First-principles data

InBPAs (space group Pmm2) was studied in PET-MAD-S 1.6 (machine-learned potential), where its K_0 equals 90 GPa.
Within PET-OMat-S (machine-learned potential), NbWTiC2 (space group R3m, rhombohedral) is found to have a K_0 of 231 GPa.
Al2YLaO6 (space group Fm-3m, cubic) was studied in PBEsol, where its K_0 equals 212 GPa.
In experiments on Ni (Fm-3m), the bulk modulus is 186 GPa (300 K). Ni (space group Fm-3m, cubic) was studied in LDA, where its K_0 equals 252 GPa.
InBNSb (space group R3m, rhombohedral) was studied in PET-MAD-S 1.6 (machine-learned potential), where its K_0 equals 88 GPa.
Within PBEsol, SnGe2C3 (space group Cm, monoclinic) is found to have a K_0 of 164 GPa.
Zn6Te5O (space group P31m, trigonal) was studied in MACE-MPA-0 (machine-learned potential), where its K_0 equals 50 GPa.
TaCrC2 (space group P4/mmm, tetragonal) was studied in revPBE, where its K_0 equals 263 GPa.
Within PBEsol, NiAl2 (space group Fm-3m) (on the lattice of AuAl2) is found to have a K_0 of 46 GPa.
Within PET-MAD-S 1.6 (machine-learned potential), YF3 (space group Pm-3m, cubic) is found to have a K_0 of 81 GPa.
TiSiO4 (space group R-3m) was studied in rigid-ion Morse (force field), where its K_0 equals 107 GPa.
When unstrained BaS (6-coordinated) is measured, the bulk modulus is 55.1 GPa. Within PBEsol, BaS (space group Fm-3m, cubic) (same cell size and shape as PbS) is found to have a K_0 of 106 GPa.
MnLi6Cl8 (space group Fm-3m, cubic) was studied in RPBE, where its K_0 equals 23 GPa.
Within PBEsol, Al3AsSb2 (space group I-4m2) is found to have a K_0 of 59 GPa.
Within LDA, Zn2MgSe3 (space group P3m1, trigonal) is found to have a K_0 of 62 GPa.
AlGaP2 (space group P3m1, trigonal) was studied in GFN1-xTB (tight binding), where its K_0 equals 68 GPa.
Sb2SC (space group P6_3/mmc, hexagonal) was studied in MACE-MPA-0 (machine-learned potential), where its K_0 equals 96 GPa.
Within PET-MAD-S 1.6 (machine-learned potential), NbTaN2 (space group Imm2, orthorhombic) is found to have a K_0 of 293 GPa.
Within PBE, CSiO4 (space group C2221) is found to have a K_0 of 55 GPa.
Within PET-OMat-S (machine-learned potential), Ta3WO8 (space group Pmmm, orthorhombic) is found to have a K_0 of 221 GPa.
Within EAM (force field), CoPtCu (space group P3m1) is found to have a K_0 of 169 GPa.
Within optB88-vdW, cubic double perovskite InAgCs2Br6 is found to have a K_0 of 26 GPa.
Ta2HfCaO8 (space group P2, monoclinic) was studied in MACE-MPA-0 (machine-learned potential), where its K_0 equals 145 GPa.
Within MACE-MPA-0 (machine-learned potential), Hf3Sn3P5N3 (space group P-6, hexagonal) is found to have a K_0 of 66 GPa.